Calculated properties

4H-silicon carbide, phosphorus interstitial | DD-RSH-CAM | d_min(P–C), q = +3 1.80 angstrom | d_min(P–C), q = +1 1.78 angstrom | d_min(P–C), q = -1 1.75 angstrom